Simulation summary

At the PBE level, a trigonal In2PAs(11-20) slab [P3m1] (t_film = 4.3 Å) shows a mean nearest-neighbour distance of 2.540 Å, a geometric slab thickness excluding atomic radii of 2.806 Å and a minimum atomic pair distance r_min of 2.509 Å.
According to PBEsol, an orthorhombic ScVSi2(010) slab [Pmc21] (t_film = 15.1 Å) has a density of states N(E) averaged over approximately E_F ± 0.2 eV of 0.668 states/eV per atom.